DFT results

Formula & System & Theory & Remark & Relative energy of the identically strained bulk counterpart (unstrained monoclinic P21/c bulk taken as zero) [meV per cation] \\
\hline
Pca2_1 Hf0.5Zr0.5O2 (101) slab in vacuum (8 cation layers) & alternating hafnium and zirconium planes, polar along c, strained +3% in both in-plane directions, both faces bare & one-shot HSE06 on r2SCAN+rVV10 orbitals and geometries & not checked against measurements & 127.4 \\
free-standing cubic (P-43m) HfO2(111) slab with 5 cation layers & at -4.5% biaxial strain, bare, held to its symmetry & PBEsol on r2SCAN+rVV10 geometries & not checked against measurements & 252.7 \\